Computed values

Formula  Symmetry  Case  Method  Workfunction [eV]  experimental value
AcGe(010) surface  Cmcm, No. 63  -  r2SCAN meta-GGA  2.48  -
La2InGe2  P4/mbm  (210) surface  r²SCAN+rVV10  3.70  -
tungsten diboride(010) surface  Pmmn, No. 59  -  r2SCAN meta-GGA  4.64  -
Fe6Al2C  Fm-3m  (110) surface  r2SCAN meta-GGA  4.21  -
Th3C4As  I-42m  (110) surface  r²SCAN+rVV10  2.62  -
GeTi(001) surface  Pnma, No. 62  -  DFT (PBEsol)  4.15  -
La6Rh5(11-20) surface  P-31m, No. 162  -  DFT-LDA  2.52  -
Cu2SeS  P-3m1  (0001) surface  r2SCAN meta-GGA  6.02  -
IrRu3Y2(20-25) surface  R-3m, No. 166  -  r2SCAN meta-GGA  3.49  -
Zr5Pd5Cu2Au8  P2/c  (10-1) surface  r2SCAN meta-GGA  4.13  -
BIr2(10-10) surface  P63/mmc, No. 194  -  r2SCAN meta-GGA  5.39  -
NiSn6Y2(130) surface  Cmmm, No. 65  spin-paired calculation  r2SCAN meta-GGA  4.35  -
NaRb2(10-14) surface  P63/mmc, No. 194  -  r²SCAN+rVV10  2.13  -
LiMg2Pd(111) surface  Fm-3m, No. 225  -  r2SCAN meta-GGA  3.09  -
N5Tb4Zr2(01-12) surface  P-3m1, No. 164  -  r2SCAN meta-GGA  2.74  -
GdCu5In  R-3m  (01-15) surface  r2SCAN meta-GGA  3.85  -
Ni2SnTi(111) surface  P4/mmm, No. 123  spin-paired calculation  r2SCAN meta-GGA  4.23  -
BIr3(10-10) surface  P63/mmc, No. 194  -  r2SCAN meta-GGA  5.43  -
iridium dioxide(111) surface  Pa-3, No. 205  -  r2SCAN meta-GGA  5.98  -
Al3Li(112) surface  I4/mmm, No. 139  -  r2SCAN meta-GGA  3.90  -
CLaP2V2(001) surface  P4/mmm, No. 123  -  r2SCAN meta-GGA  2.27  -
IrRuTe4(10-1) surface  P21/c, No. 14  -  r²SCAN+rVV10  4.85  -
Bi2KTa4Ti2(001) surface  I4/mmm, No. 139  -  r2SCAN meta-GGA  2.19  -
Mn3FeZnAl3  P4mm  (110) surface  r2SCAN meta-GGA  4.42  -
Ba9K2O4Sn3(010) surface  Cmmm, No. 65  -  r²SCAN+rVV10  1.89  -
Ag2Te2Se  R-3m  (11-2) surface  r²SCAN+rVV10  4.75  -
Ti3Al6Ge  Cmmm  (151) surface  DFT (PBEsol)  4.27  -
AlFe2RuSc2(100) surface  C2/m, No. 12  -  r2SCAN meta-GGA  3.66  -
BiC6InNb12Si4(0001) surface  P-6, No. 174  -  r2SCAN meta-GGA  4.45  -
ω-hafnium(30-31) surface  -  -  r2SCAN meta-GGA  3.37  Hf (P63/mmc): work function 3.53 eV (thermionic)
Ac5Ge3(11-22) surface  P63/mcm, No. 193  -  r²SCAN+rVV10  2.94  -
LiN4TaTi2(100) surface  Pmma, No. 51  -  r2SCAN meta-GGA  3.22  -